crystal; space group; method; single-crystal elastic constant C44 [GPa]
rhombohedral FeAu2Ni4; R-3m; MACE-MPA-0 (machine-learned potential); 56.24